Crystal & Space group & Functional & Calculated height of the onset of absorption above the band gap [eV] & Birefringence at 589 nm & Refractive index at 589 nm \\
\hline
Ca2AgO3 & C2/c & an independent-particle absorption spectrum (r2SCAN, shifted to HSE06's gap) & 0.02 & 1.891 & 1.06 \\